crystal; symmetry; method; elastic constant (C46) [GPa]
CaZnP; C2/m; r2SCAN meta-GGA; -5.5